Simulation summary

Q: What does PET-OMat-S (machine-learned potential) give for FeCoPtNi (R3m, #160) (remark: doubtful: the cell and its end members may not have kept one structure)?
A: The mixing energy relative to FeCo<sub>2</sub>Ni and FePt<sub>2</sub>Ni in the R3m structure is 37.13 meV per atom.

Task: estimate the PBE result for a neutral Ga monovacancy in gallium antimonide (32-atom cell).
Answer: average outward breathing displacement of the defect's nearest neighbours -0.357 Å and maximum displacement of a host atom from its unrelaxed position 0.357 Å